Computed values

| formula | system | functional | remark | result |
|---|---|---|---|---|
| SiMe3Cl adsorbed on bare amorphous InGaZnO4 | coverage 0.86 per nm², reacted: split into SiC3H9 (on O) and Cl (on Zn), 1 Si-Cl bond opened | RPBE-D3//r2SCAN+rVV10 | not checked against measurements; one small patch, and a learned potential made the glass; other products may be lower | reactive chemisorption energy, gas-phase reference (negative = exothermic) -2.27 eV |
| hydroxylated (101) face of α-cristobalite (SiO2) bearing 4.9 Q³ silanols per nm² | etch step (*O)2Si(OH)2 + H2O(g) + NH3(g) → (*O)Si(OH)3 + *OH + NH3(g) (H2O breaking the Si-O back bond, with NH3 as the proton's relay; once the site has reacted with 1 H2O), 1.63 nm² supercell | RPBE//r2SCAN+rVV10 | not checked against measurements | simultaneous adsorption energy of both reactant molecules (below zero when bound) -0.69 eV; reaction energy from separated reactants to separated products 0.28 eV; reaction energy from separated reactants to separated products at the most favorable site found 0.15 eV; energy of reaction from infinitely separated reactants to surface-bound products prior to desorption -0.11 eV |
| polar Pca2₁ ZrO2 containing Y on 6.25% of cation sites together with compensating O-site vacancies on 1.56% of O sites | (001) film with ε_xx = ε_yy = +2% in the film plane, one quasirandom Zr30Y2O63 supercell, monodomain, index 1 for the long axis, index 3 for the polarization direction relative to fluorite | r2SCAN+rVV10 | - | clamped-ion term e33^(0) 0.56 C/m²; ionic contribution to the piezoelectric coefficient e33 -2.64 C/m²; clamped-ion elastic constant C33 397 GPa |
| gaseous W(NH2)2 | name: diamidotungsten | ωB97X-D3(BJ) | a ground state's spin is unsure | zero-point vibrational energy 1.362 eV; lowest harmonic vibrational frequency 103 cm^-1; max. harmonic vib. freq. 3622 cm^-1 |